Simulation summary

* MoN [Pnma, no. 62], bound S–vacancy pair, with the vacancy on the N site,: PBEsol on rescaled r2SCAN geometries (remark: not checked against measurements; the small cell strains the interstitial, raising its energy) base-10 logarithm of the number of vacancies per host atom needed to bind half of the sulfur atoms at 100 °C -55.6, base-10 logarithm of the number of vacancies per host atom needed to bind half of the sulfur atoms at 400 °C -30.8, base-10 logarithm of the number of vacancies per host atom needed to bind half of the sulfur atoms at 800 °C -19.3
* RhSi [Pnma, no. 62], bound S–vacancy pair, with the vacancy on the Rh site,: r2SCAN (remark: not checked against measurements) base-10 logarithm of the number of vacancies per host atom needed to bind half of the sulfur atoms at 100 °C -46.2, base-10 logarithm of the number of vacancies per host atom needed to bind half of the sulfur atoms at 400 °C -26.0, base-10 logarithm of the number of vacancies per host atom needed to bind half of the sulfur atoms at 800 °C -16.6
* TiAlN2 [I4_1/amd, no. 141], bound S–vacancy pair, with the vacancy on the N site,: r2SCAN+rVV10 on rescaled r2SCAN geometries (remark: not checked against measurements; the small cell strains the interstitial, raising its energy) base-10 logarithm of the number of vacancies per host atom needed to bind half of the sulfur atoms at 100 °C -87.7, base-10 logarithm of the number of vacancies per host atom needed to bind half of the sulfur atoms at 400 °C -48.6, base-10 logarithm of the number of vacancies per host atom needed to bind half of the sulfur atoms at 800 °C -30.4